Calculated properties

r2SCAN run on cubic perovskite TaSrO₃ (#221), N interstitial finished: volume occupied by a single inserted N atom = -2.8 Å^3, M_tot(host cell + one N atom) − M_tot(host cell) = 0.00 μB